* Ta-site Si in amorphous Ta39Al14N47, unweighted average over sites: DFT-r2SCAN (remark: not checked against measurements; a learned potential made the glass; some hops don't start from their lowest state; sites were chosen for an easy hop of the host's atom) energy barrier for hopping into an adjacent Ta vacancy 0.67 eV
* Ta-site Ge in amorphous TaB2, unweighted average over sites: DFT-r2SCAN (remark: not checked against measurements; a learned potential made the glass; some hops end in hardly any well; sites were chosen for an easy hop of the host's atom) energy barrier for hopping into an adjacent Ta vacancy 0.52 eV
* Ta-site Si in amorphous Ni50Ta50, unweighted average over sites: DFT-r2SCAN (remark: not checked against measurements; a learned potential made the glass; only 2 sites gave a value; sites were chosen for an easy hop of the host's atom) energy barrier for hopping into an adjacent Ta vacancy 0.64 eV